DFT results

r2SCAN shifted to the HSE06 gap run on KAuH2 (Pnma) finished: energy at which direct absorption first reaches 1 per micrometre = 3.43 eV, computed excess of the optical onset over the energy gap = 0.39 eV, energy at which direct absorption first reaches 10 per micrometre = 3.54 eV, α at 589 nm (direct transitions only) = 0.00 per μm, η_max of an ideal 0.5 μm thick solar cell (direct transitions only) = 1.4 %
r2SCAN shifted to the HSE06 gap run on AcCrO4Cl (C2/m) finished: energy at which direct absorption first reaches 1 per micrometre = 3.54 eV, computed excess of the optical onset over the energy gap = 0.48 eV, energy at which direct absorption first reaches 10 per micrometre = 3.76 eV, α at 589 nm (direct transitions only) = 0.00 per μm, η_max of an ideal 0.5 μm thick solar cell (direct transitions only) = 1.4 %
r2SCAN+U shifted to the HSE06 gap run on SrCo(AsO4)(OH) (P212121) finished: energy at which direct absorption first reaches 1 per micrometre = 4.54 eV, computed excess of the optical onset over the energy gap = 0.43 eV, energy at which direct absorption first reaches 10 per micrometre = 5.60 eV, α at 589 nm (direct transitions only) = 0.00 per μm, η_max of an ideal 0.5 μm thick solar cell (direct transitions only) = 0.0 %
r2SCAN+U shifted to the HSE06 gap run on LiCeP4O12 (C2/c) finished: energy at which direct absorption first reaches 1 per micrometre = 7.04 eV, computed excess of the optical onset over the energy gap = 2.20 eV, energy at which direct absorption first reaches 10 per micrometre = 8.91 eV, α at 589 nm (direct transitions only) = 0.00 per μm, η_max of an ideal 0.5 μm thick solar cell (direct transitions only) = 0.0 %
r2SCAN+rVV10 shifted to the HSE06 gap run on C10H8Cl2O4 (P-1) finished: energy at which direct absorption first reaches 1 per micrometre = 4.38 eV, computed excess of the optical onset over the energy gap = 0.02 eV, energy at which direct absorption first reaches 10 per micrometre = 4.41 eV, α at 589 nm (direct transitions only) = 0.00 per μm, η_max of an ideal 0.5 μm thick solar cell (direct transitions only) = 0.0 %
r2SCAN+rVV10 shifted to the HSE06 gap run on Cd(PF6)Cl (P1) finished: energy at which direct absorption first reaches 1 per micrometre = 5.25 eV, computed excess of the optical onset over the energy gap = 0.23 eV, energy at which direct absorption first reaches 10 per micrometre = 6.24 eV, α at 589 nm (direct transitions only) = 0.00 per μm, η_max of an ideal 0.5 μm thick solar cell (direct transitions only) = 0.0 %
r2SCAN+rVV10 shifted to the HSE06 gap run on Mg2CdSeS2 (Cmc21) finished: energy at which direct absorption first reaches 1 per micrometre = 3.47 eV, computed excess of the optical onset over the energy gap = 0.03 eV, energy at which direct absorption first reaches 10 per micrometre = 4.36 eV, α at 589 nm (direct transitions only) = 0.00 per μm, η_max of an ideal 0.5 μm thick solar cell (direct transitions only) = 1.4 %
r2SCAN+rVV10 shifted to the HSE06 gap run on PbRuF7 (P-1) finished: energy at which direct absorption first reaches 1 per micrometre = 3.09 eV, computed excess of the optical onset over the energy gap = 0.06 eV, energy at which direct absorption first reaches 10 per micrometre = 3.28 eV, α at 589 nm (direct transitions only) = 0.00 per μm, η_max of an ideal 0.5 μm thick solar cell (direct transitions only) = 3.5 %
r2SCAN shifted to the HSE06 gap run on Tl2Hg(SeO3)2 (R-3m) finished: energy at which direct absorption first reaches 1 per micrometre = 3.50 eV, computed excess of the optical onset over the energy gap = 0.21 eV, energy at which direct absorption first reaches 10 per micrometre = 4.50 eV, α at 589 nm (direct transitions only) = 0.00 per μm, η_max of an ideal 0.5 μm thick solar cell (direct transitions only) = 1.2 %
r2SCAN shifted to the HSE06 gap run on Cs3Ge2BO7 (C2/c) finished: energy at which direct absorption first reaches 1 per micrometre = 5.95 eV, computed excess of the optical onset over the energy gap = 0.38 eV, energy at which direct absorption first reaches 10 per micrometre = 6.87 eV, α at 589 nm (direct transitions only) = 0.00 per μm, η_max of an ideal 0.5 μm thick solar cell (direct transitions only) = 0.0 %
r2SCAN+rVV10 shifted to the HSE06 gap run on MoSbOF9 (P21/c) finished: energy at which direct absorption first reaches 1 per micrometre = 5.78 eV, computed excess of the optical onset over the energy gap = 0.11 eV, energy at which direct absorption first reaches 10 per micrometre = 6.81 eV, α at 589 nm (direct transitions only) = 0.00 per μm, η_max of an ideal 0.5 μm thick solar cell (direct transitions only) = 0.0 %
r2SCAN+rVV10 shifted to the HSE06 gap run on C6H14N8O4S2 (C2/c) finished: energy at which direct absorption first reaches 1 per micrometre = 4.63 eV, computed excess of the optical onset over the energy gap = 0.05 eV, energy at which direct absorption first reaches 10 per micrometre = 4.78 eV, α at 589 nm (direct transitions only) = 0.00 per μm, η_max of an ideal 0.5 μm thick solar cell (direct transitions only) = 0.0 %
r2SCAN+U shifted to the HSE06 gap run on YScCr2O6 (R3) finished: energy at which direct absorption first reaches 1 per micrometre = 4.71 eV, computed excess of the optical onset over the energy gap = 0.10 eV, energy at which direct absorption first reaches 10 per micrometre = 5.11 eV, α at 589 nm (direct transitions only) = 0.00 per μm, η_max of an ideal 0.5 μm thick solar cell (direct transitions only) = 0.0 %
r2SCAN shifted to the HSE06 gap run on nadorite (PbSbO2Cl) finished: energy at which direct absorption first reaches 1 per micrometre = 2.92 eV, computed excess of the optical onset over the energy gap = 0.08 eV, energy at which direct absorption first reaches 10 per micrometre = 4.61 eV, α at 589 nm (direct transitions only) = 0.00 per μm, η_max of an ideal 0.5 μm thick solar cell (direct transitions only) = 5.0 %
r2SCAN shifted to the HSE06 gap run on Ba3Sc2O5Se (P4/mmm) finished: energy at which direct absorption first reaches 1 per micrometre = 4.07 eV, computed excess of the optical onset over the energy gap = 0.64 eV, energy at which direct absorption first reaches 10 per micrometre = 4.78 eV, α at 589 nm (direct transitions only) = 0.00 per μm, η_max of an ideal 0.5 μm thick solar cell (direct transitions only) = 0.1 %
r2SCAN shifted to the HSE06 gap run on AcBiPa2O8 (Pmmm) finished: energy at which direct absorption first reaches 1 per micrometre = 3.73 eV, computed excess of the optical onset over the energy gap = 0.53 eV, energy at which direct absorption first reaches 10 per micrometre = 4.24 eV, α at 589 nm (direct transitions only) = 0.00 per μm, η_max of an ideal 0.5 μm thick solar cell (direct transitions only) = 0.9 %
r2SCAN+rVV10 shifted to the HSE06 gap run on Tl2CaTa2O7 (C2/m) finished: energy at which direct absorption first reaches 1 per micrometre = 3.95 eV, computed excess of the optical onset over the energy gap = 1.12 eV, energy at which direct absorption first reaches 10 per micrometre = 4.02 eV, α at 589 nm (direct transitions only) = 0.00 per μm, η_max of an ideal 0.5 μm thick solar cell (direct transitions only) = 0.0 %
r2SCAN+rVV10 shifted to the HSE06 gap run on Eu(NO3)(OH)2 (P21) finished: energy at which direct absorption first reaches 1 per micrometre = 3.56 eV, computed excess of the optical onset over the energy gap = 0.01 eV, energy at which direct absorption first reaches 10 per micrometre = 3.79 eV, α at 589 nm (direct transitions only) = 0.00 per μm, η_max of an ideal 0.5 μm thick solar cell (direct transitions only) = 1.0 %
r2SCAN shifted to the HSE06 gap run on tetragonal double perovskite Sr2CaWO6 finished: energy at which direct absorption first reaches 1 per micrometre = 4.82 eV, computed excess of the optical onset over the energy gap = 0.27 eV, energy at which direct absorption first reaches 10 per micrometre = 5.00 eV, α at 589 nm (direct transitions only) = 0.00 per μm, η_max of an ideal 0.5 μm thick solar cell (direct transitions only) = 0.0 %
r2SCAN+rVV10 shifted to the HSE06 gap run on C12H8CuN2O4 (Cc) finished: energy at which direct absorption first reaches 1 per micrometre = 4.75 eV, computed excess of the optical onset over the energy gap = 0.75 eV, energy at which direct absorption first reaches 10 per micrometre = 5.92 eV, α at 589 nm (direct transitions only) = 0.00 per μm, η_max of an ideal 0.5 μm thick solar cell (direct transitions only) = 0.0 %
r2SCAN shifted to the HSE06 gap run on Cs2In2As2O7 (Imm2) finished: energy at which direct absorption first reaches 1 per micrometre = 4.16 eV, computed excess of the optical onset over the energy gap = 0.13 eV, energy at which direct absorption first reaches 10 per micrometre = 4.56 eV, α at 589 nm (direct transitions only) = 0.00 per μm, η_max of an ideal 0.5 μm thick solar cell (direct transitions only) = 0.0 %
r2SCAN shifted to the HSE06 gap run on Zn2SiO4 phase IV finished: energy at which direct absorption first reaches 1 per micrometre = 4.95 eV, computed excess of the optical onset over the energy gap = 0.30 eV, energy at which direct absorption first reaches 10 per micrometre = 5.88 eV, α at 589 nm (direct transitions only) = 0.00 per μm, η_max of an ideal 0.5 μm thick solar cell (direct transitions only) = 0.0 %
r2SCAN shifted to the HSE06 gap run on YScGe2O7 (C2) finished: energy at which direct absorption first reaches 1 per micrometre = 6.01 eV, computed excess of the optical onset over the energy gap = 0.06 eV, energy at which direct absorption first reaches 10 per micrometre = 6.80 eV, α at 589 nm (direct transitions only) = 0.00 per μm, η_max of an ideal 0.5 μm thick solar cell (direct transitions only) = 0.0 %
r2SCAN+rVV10 shifted to the HSE06 gap run on (C4H6O6)(C4H4N2) (P1) finished: energy at which direct absorption first reaches 1 per micrometre = 4.52 eV, computed excess of the optical onset over the energy gap = 0.15 eV, energy at which direct absorption first reaches 10 per micrometre = 5.51 eV, α at 589 nm (direct transitions only) = 0.00 per μm, η_max of an ideal 0.5 μm thick solar cell (direct transitions only) = 0.0 %
r2SCAN shifted to the HSE06 gap run on Ba2GeO2S2 (P21/m) finished: energy at which direct absorption first reaches 1 per micrometre = 4.72 eV, computed excess of the optical onset over the energy gap = 0.71 eV, energy at which direct absorption first reaches 10 per micrometre = 5.08 eV, α at 589 nm (direct transitions only) = 0.00 per μm, η_max of an ideal 0.5 μm thick solar cell (direct transitions only) = 0.0 %
r2SCAN+rVV10 shifted to the HSE06 gap run on C8H16LiNO (P-1) finished: energy at which direct absorption first reaches 1 per micrometre = 4.02 eV, computed excess of the optical onset over the energy gap = 0.13 eV, energy at which direct absorption first reaches 10 per micrometre = 4.19 eV, α at 589 nm (direct transitions only) = 0.00 per μm, η_max of an ideal 0.5 μm thick solar cell (direct transitions only) = 0.0 %
r2SCAN+rVV10 shifted to the HSE06 gap run on C13H16N2O3Pd (P-1) finished: energy at which direct absorption first reaches 1 per micrometre = 4.28 eV, computed excess of the optical onset over the energy gap = 0.15 eV, energy at which direct absorption first reaches 10 per micrometre = 4.69 eV, α at 589 nm (direct transitions only) = 0.00 per μm, η_max of an ideal 0.5 μm thick solar cell (direct transitions only) = 0.0 %
r2SCAN shifted to the HSE06 gap run on CaZnO2 (P3121) finished: energy at which direct absorption first reaches 1 per micrometre = 4.06 eV, computed excess of the optical onset over the energy gap = 0.01 eV, energy at which direct absorption first reaches 10 per micrometre = 4.65 eV, α at 589 nm (direct transitions only) = 0.00 per μm, η_max of an ideal 0.5 μm thick solar cell (direct transitions only) = 0.0 %
r2SCAN shifted to the HSE06 gap run on CsPbF3 (R3c) finished: energy at which direct absorption first reaches 1 per micrometre = 4.78 eV, computed excess of the optical onset over the energy gap = 0.02 eV, energy at which direct absorption first reaches 10 per micrometre = 5.23 eV, α at 589 nm (direct transitions only) = 0.00 per μm, η_max of an ideal 0.5 μm thick solar cell (direct transitions only) = 0.0 %
r2SCAN+U+rVV10 shifted to the HSE06 gap run on ScInVCl6 (P-31c) finished: energy at which direct absorption first reaches 1 per micrometre = 3.17 eV, computed excess of the optical onset over the energy gap = 0.05 eV, energy at which direct absorption first reaches 10 per micrometre = 3.31 eV, α at 589 nm (direct transitions only) = 0.00 per μm, η_max of an ideal 0.5 μm thick solar cell (direct transitions only) = 2.1 %
r2SCAN+U shifted to the HSE06 gap run on MgMnF5 (P21/c) finished: energy at which direct absorption first reaches 1 per micrometre = 4.32 eV, computed excess of the optical onset over the energy gap = 0.12 eV, energy at which direct absorption first reaches 10 per micrometre = 6.44 eV, α at 589 nm (direct transitions only) = 0.00 per μm, η_max of an ideal 0.5 μm thick solar cell (direct transitions only) = 0.0 %
r2SCAN shifted to the HSE06 gap run on Eu6TeO12 (R-3) finished: energy at which direct absorption first reaches 1 per micrometre = 3.25 eV, computed excess of the optical onset over the energy gap = 0.04 eV, energy at which direct absorption first reaches 10 per micrometre = 3.35 eV, α at 589 nm (direct transitions only) = 0.00 per μm, η_max of an ideal 0.5 μm thick solar cell (direct transitions only) = 2.5 %